Crystal & System & Functional & Remark & Surface excess energy per unit area relative to the parent crystal, averaged over both sides [J m⁻²] & Energy above the bulk monoclinic (P21/c) polymorph [meV per cation] & Magnitude of the vacuum-level step across the film [eV] \\
\hline
T-phase (P42/nmc) HfO₂ (110) film with 2 layers of metal ions and vacuum on both sides & indexed to lattice parameters 3.6, 3.6 and 5.2 Å, clean slab with relaxed in-plane lattice vectors, no symmetry breaking allowed, areas of the bulk-truncated slab & r2SCAN on r2SCAN+rVV10 geometries & not checked against measurements; the film left that phase as it relaxed, and what it became depends on the search & 2.424 & 2114.8 & 0.00 \\